Simulation summary

hexagonal La2O2S in P-3m1, r2SCAN-optimized structure; CAM-B3LYP; calculated E_g: 7.1 eV
cobalt tantalum oxide CoTa2O6 in P4_2/mnm; revPBE+D3 (remark: D3 may have made this false); total (electronic + ionic) dielectric constant: 37 [lab value: static permittivity = 29 (ceramic, at microwave frequency)]